| formula | space group | system | functional | remark | result |
|---|---|---|---|---|---|
| OH-terminated α-cristobalite SiO$_{2}$(101) bearing 4.9 single Si–OH groups per square nanometer | - | intact adsorbed B(OMe)3, coverage 0.61 per nm² | r²SCAN on r²SCAN+rVV10 geometries | - | shift of the vacuum level by the adsorbate (relative to the adsorbate-free surface) -0.61 eV |
| elementary step SiH$_{4}$* + F* ⟶ SiH$_{3}$* + HF* on F-precovered Ru(0001) at 11.8 F per nm² | - | 1.02 nm² cell | optB88-vdW//rev-vdW-DF2 | not checked against measurements; an adsorbed state may be short-lived | reaction energy (each species adsorbed separately) -1.16 eV |
| amorphous gallium-zinc oxide (1:1 Ga:Zn) | - | Ga atom (bonded to 4 O; 3.20 Å from the defect) at interstitial H (charge +1; as a hydroxyl; nearest metals Ga at 2.4 Å, Zn at 2.6 Å, Zn at 2.9 Å, Ga at 3.2 Å and Zn at 3.2 Å) | r²SCAN | not checked against measurements; a learned potential made the glass; includes a lasting rearrangement of the glass; without the cell's charged background, about 0.2 eV higher per unit of positive charge; with the core hole its sign may differ | initial-state Ga 1s binding-energy shift (relative to its element's mean in the defect-free film) -0.19 eV; initial-state Ga 1s binding-energy shift (relative to the same atom without the defect) -0.02 eV |
| bare Ir(111) surface | - | surface Ir atom (bonded to 9 Ir, and to 2 C of the adsorbate; 0.2 Å above the adsorbate-free surface's top heavy atom) beside intact adsorbed CoCp2, coverage 0.98 per nm² | r²SCAN on r²SCAN+rVV10 geometries | partly dissociated, with a bond stretched by over 18%; may be in another magnetic state | Bader charge of Ir (ground state) 0.06 e; Bader charge of Ir (with the core hole, counting its charge) -0.10 e |
| orthorhombic HfO$_{2}$ | #29 | fluorine substituting for oxygen next to lanthanum substituting for hafnium, charge -1, spin 1/2, on the O site with 3 Hf at a mean 2.10 Å, about C1 symmetry, nucleus: O with 3 Hf at 2.08 to 2.17 Å and 1 La at 2.77 Å, 2.17 Å from the atom with the most spin | PBEsol on HSE06 geometries | this charge is never the stable one; the electron may be partly the host's own | isotropic ¹⁷O hyperfine coupling a -9.52 MHz; axial ¹⁷O hyperfine coupling b (A∥ = a + 2b) -5.01 MHz; quadrupole coupling eQVzz/h of ¹⁷O 1.26 MHz; net spin on the atom (in its Voronoi cell) 0.066 electrons |
| reactant complex of the gas-phase protolysis Sc(N(CH3)2)3 + HI → Sc(N(CH3)2)2I + HN(CH3)2 | - | singlet | ωB97M-V//ωB97X-D3(BJ) | not checked against measurements | enthalpy at 298 K relative to the separated reactants -34.9 kJ/mol |
| V_Ga–3H near the a-SiO$_{2}$/a-InGaZnO$_{4}$ interface | - | 2.6 Å into the amorphous InGaZnO4 from interface 1 | TASK | one site in one model; a metastable level in HSE06; the glass itself may hold the carrier; includes a wider rearrangement of the stack; the same calculation in HSE06 missed its lab check | transition level above valence band of amorphous InGaZnO4 (+2/+1) 0.87 eV |
| amorphous Ga-Zn oxide (Ga:Zn = 1:2) | - | O atom (bonded to 1 Ga and 3 Zn; 3.81 Å from the defect) at an O vacancy holding one H (charge +1; as H on metal; the missing O was bonded to 1 Ga and 3 Zn; nearest metals Zn at 1.7 Å, Zn at 2.3 Å, Zn at 2.5 Å, Zn at 2.6 Å and Ga at 3.3 Å) | LAK on r²SCAN geometries | such values missed their lab check; a learned potential made the glass; includes a lasting rearrangement of the glass | quadrupole coupling C_Q of ¹⁷O -2.25 MHz |
| ZrSiO4 | I41/amd | La on Zr's site next to La on Zr's site, charge -1, spin 1/2, about Cs symmetry, nucleus: O with 1 Si at 1.60 Å and 2 La at 2.32 to 2.38 Å, 2.9 Å from the atom with the most spin | DD-PBE0 on HSE06 geometries | - | isotropic ¹⁷O hyperfine coupling a -11.1 MHz; axial ¹⁷O hyperfine coupling b (A∥ = a + 2b) -18.9 MHz; quadrupole coupling eQVzz/h of ¹⁷O 2.45 MHz; net spin on the atom (in its Voronoi cell) 0.113 electrons |
| Al(111) with adsorbed NO and no other surface species or termination layer | - | coverage 0.91 per nm², intact | rev-vdW-DF2 | at best metastable, as a reacted form is lower in r2SCAN+rVV10 | shortest bond from adsorbate O to surface Al 1.79 Å |
| V substituted at the Pd position in non-crystalline Pd$_{80}$Si$_{20}$ | - | mean over sites | r²SCAN | not checked against measurements; a learned potential made the glass | substitution energy (against bulk V and bulk Pd) 0.26 eV |
| a-In–Ga–Zn–O with cation ratio In:Ga:Zn = 1:3:6 | - | Zn atom (bonded to 3 O; to 4 O without the defect; 2.60 Å from the defect) at an O vacancy holding one H (charge +1; as H on metal; the missing O was bonded to 2 Ga and 1 Zn; nearest metals Ga at 1.8 Å, Ga at 1.8 Å, Zn at 2.6 Å, Zn at 3.2 Å and Ga at 3.4 Å) | r²SCAN | such values missed their lab check; a learned potential made the glass | quadrupole coupling C_Q of ⁶⁷Zn 55.7 MHz; field-gradient asymmetry η 0.38 |